Simulation summary

orthorhombic tantalum pentoxide [Cmmm], uniaxial strain ∥ [010]: -2%
functional: DFT-LDA
lowest zone-centre optic mode frequency (negative when imaginary): -29.93 cm⁻¹

trigonal Cd$_{2}$SSe [P3m1]
functional: DFT-LDA
lowest zone-centre optic mode frequency (negative when imaginary): 34.78 cm⁻¹

Si2GeSn [P3m1], -2.25% uniaxial strain along [1-100]
functional: DFT (PBEsol)
lowest zone-centre optic mode frequency (negative when imaginary): 56.86 cm⁻¹

Sc3InAl2N6 [P4mm], +1.6% biaxial strain in the (001) plane
functional: DFT (PBE)
lowest zone-centre optic mode frequency (negative when imaginary): -171.5 cm⁻¹

In2SeS [R3m], +3.38% shear strain between [1-100] and [0001]
functional: DFT-LDA
lowest zone-centre optic mode frequency (negative when imaginary): 41.38 cm⁻¹

tetragonal cesium rubidium fluoride (Cs$_{2}$RbF$_{3}$) [I4/mmm], +2.4% equibiaxial strain in (110), other strain components zero
functional: DFT (PBE)
lowest zone-centre optic mode frequency (negative when imaginary): 36.48 cm⁻¹
average high-frequency dielectric constant: 2.172

trigonal strontium cadmium arsenide (SrCd$_{2}$As$_{2}$) [P-3m1], +2.4% equibiaxial strain in (0001), other strain components zero
functional: PET-MAD-S 1.6 (machine-learned potential)
lowest zone-centre optic mode frequency (negative when imaginary): 58.51 cm⁻¹

orthorhombic BAlNSb [Pmc2$_{1}$]
functional: DFT (PBEsol)
lowest zone-centre optic mode frequency (negative when imaginary): 10.35 cm⁻¹

trigonal GeSc$_{4}$Te$_{7}$ [P-3m1]
functional: rVV10
lowest zone-centre optic mode frequency (negative when imaginary): 16.20 cm⁻¹

C, sheet
functional: DFT (PBE)
lowest zone-centre optic mode frequency (negative when imaginary): 870.5 cm⁻¹

cubic Ta-Zn compound TaZn$_{2}$ [Fd-3m]
functional: r2SCAN meta-GGA
lowest zone-centre optic mode frequency (negative when imaginary): 105.3 cm⁻¹

tetragonal Hf-Cu-Al compound HfCu$_{2}$Al [P4mm], in the unit cell of TiCu$_{2}$Al
functional: DFT (PBE)
lowest zone-centre optic mode frequency (negative when imaginary): 133.6 cm⁻¹

Ba2TaHfO6 [P4/mmm]
functional: MACE-MPA-0 (machine-learned potential)
lowest zone-centre optic mode frequency (negative when imaginary): 79.35 cm⁻¹

TaNb3Sb4 [Pmm2]
functional: DFT (PBE)
lowest zone-centre optic mode frequency (negative when imaginary): 50.29 cm⁻¹

ScSn2NbO6 [Amm2]
functional: DFT (PBE)
lowest zone-centre optic mode frequency (negative when imaginary): 64.49 cm⁻¹

rhombohedral cesium germanium chloride, (0001) biaxial strain, ε = -0.75%
functional: DFT (PBE)
lowest zone-centre optic mode frequency (negative when imaginary): 24.66 cm⁻¹

tetragonal AsGa$_{2}$Al$_{5}$N$_{8}$ [P-42m]
functional: PET-MAD-S 1.6 (machine-learned potential)
lowest zone-centre optic mode frequency (negative when imaginary): -197.2 cm⁻¹

tetragonal Li$_{2}$HCl [P4/mbm]
functional: DFT (PBE)
lowest zone-centre optic mode frequency (negative when imaginary): -236.7 cm⁻¹
average high-frequency dielectric constant: 3.265

tetragonal BeCdSi$_{2}$P$_{4}$ [I-4], at a pressure of 4 GPa
functional: DFT (PBE)
lowest zone-centre optic mode frequency (negative when imaginary): 99.27 cm⁻¹
average high-frequency dielectric constant: 10.46
static refractive index n(0) averaged over directions: 3.234

SnRuSr2O6 [#87]
functional: MACE-MPA-0 (machine-learned potential)
remark: not the ground state
lowest zone-centre optic mode frequency (negative when imaginary): -70.83 cm⁻¹

hexagonal WSeTe [P6$_{3}$mc], -2.25% equibiaxial strain in (0001), other strain components zero
functional: PBE+D3(BJ)
lowest zone-centre optic mode frequency (negative when imaginary): 30.76 cm⁻¹
average high-frequency dielectric constant: 15.68

tantalum molybdenum selenide (TaMoSe$_{4}$), ultrathin sheet, in-plane uniaxial ε = -1.5%, ⊥ shortest lattice translation
functional: DFT (PBE)
lowest zone-centre optic mode frequency (negative when imaginary): 32.49 cm⁻¹

monoclinic lanthanum scandium indium nitride (LaSc$_{4}$InN$_{6}$) [C2/m]
functional: MACE-MPA-0+D3(BJ) (machine-learned potential)
lowest zone-centre optic mode frequency (negative when imaginary): 97.48 cm⁻¹

tetragonal copper yttrium sulfide (CuYS$_{2}$) [I-42d]
functional: DFT (PBE)
lowest zone-centre optic mode frequency (negative when imaginary): 50.01 cm⁻¹

trigonal scandium indium nitride (Sc$_{2}$InN$_{3}$) [P-3m1], (0001) biaxial strain, ε = +2%
functional: r2SCAN+D3(BJ)
lowest zone-centre optic mode frequency (negative when imaginary): 121.0 cm⁻¹
average high-frequency dielectric constant: 8.464

trigonal K$_{3}$Cl$_{2}$Br [P-3m1], (0001) biaxial strain, ε = +2%
functional: CHGNet 0.3.0 (machine-learned potential)
lowest zone-centre optic mode frequency (negative when imaginary): 65.40 cm⁻¹

monoclinic titanium aluminum nitride (Ti$_{2}$AlN$_{3}$) [C2/m]
functional: PET-OMat-S (machine-learned potential)
lowest zone-centre optic mode frequency (negative when imaginary): 197.0 cm⁻¹

cubic Y-Li compound YLi$_{3}$ [Fm-3m]
functional: rev-vdW-DF2
lowest zone-centre optic mode frequency (negative when imaginary): 224.8 cm⁻¹

cubic LiBiHfTiO$_{6}$ [F-43m]
functional: MACE-MPA-0+D3(BJ) (machine-learned potential)
lowest zone-centre optic mode frequency (negative when imaginary): -255.5 cm⁻¹

GeSi3 [Imm2], +1% biaxial strain in the (010) plane
functional: DFT (PBEsol)
lowest zone-centre optic mode frequency (negative when imaginary): 71.48 cm⁻¹

tetragonal lutetium nickel silicide (LuNi$_{2}$Si$_{2}$) [I4/mmm], (001) biaxial strain, ε = -3%
functional: optB88-vdW
lowest zone-centre optic mode frequency (negative when imaginary): 97.54 cm⁻¹

rhombohedral Al$_{4}$As$_{3}$Sb [R3m], at a pressure of 2 GPa
functional: SevenNet-0 (machine-learned potential)
lowest zone-centre optic mode frequency (negative when imaginary): 44.72 cm⁻¹